DFT results

## orthorhombic Be<sub>6</sub>PdPtTe<sub>8</sub> in Pmm2
r²SCAN+rVV10 results
bulk modulus: 66 GPa

## rhombohedral Sn<sub>5</sub>Sb<sub>6</sub> in R-3m
DFT-r2SCAN results
density: 6.75 g/cm³
energy above competing phases: 33 meV/atom
cohesive energy: 2.85 eV/atom
states at Fermi level: 0.37 per eV per atom

## LiAl2F7 in C2/c
DFT-r2SCAN results
electronic permittivity by r2SCAN: 1.97

## Ag2InGaTe4 in I-4, temperature: 300
r²SCAN+rVV10 results
lattice thermal conductivity along c at 300 K by the Boltzmann equation in r2SCAN: 1.46 W/(m K)

## orthorhombic BPH<sub>4</sub> in P2<sub>1</sub>2<sub>1</sub>2<sub>1</sub>
DFT-HSE06 results
calculated band gap: 6.38 eV

## tetragonal MgVO<sub>2</sub> in P4/mmm, (110) slab
r²SCAN+U results
surface energy: 1.23 J/m²

## tetragonal TlGa<sub>5</sub>Te<sub>8</sub> in I-4m2
r²SCAN+rVV10 results
energy of formation: -0.35 eV per atom

## Dy2Ge2O7 in Fd-3m
DFT-HSE06 results
remark: 4f levels left out
calculated least direct gap: 5.30 eV
calculated band gap with spin-orbit coupling: 5.17 eV